compound & case & functional & bond order (Mayer) of the additional H···B bonding interaction between the reactants & Hirshfeld group charge Q of the atoms originating from the first reactant [e] \\
\hline
gas-phase WH(O)2Cl···BH3 adduct formed prior to ligand exchange to WH2(O)2 and BH2Cl & singlet & ωB97X-D3(BJ) & 0.60 & 0.07 \\